Calculated properties

Q: What does r2SCAN give for Mn3CrLi5P4 (space group Cm)?
A: The enthalpy of formation is -0.7 eV atom⁻¹.